Computed values

non-crystalline In$_2$O$_3$, In atom (bonded to 6 O; 3.12 Å from the defect) at interstitial H (charge -1; as H on metal; nearest metals In at 1.9 Å, In at 2.7 Å, In at 2.9 Å, In at 3.1 Å and In at 3.2 Å) by r2SCAN (remark: such values missed their lab check, which had only other elements; a learned potential made the glass; usually not the lowest form at this charge) -> quadrupole coupling C_Q of ¹¹⁵In -244 MHz, field-gradient asymmetry η 0.61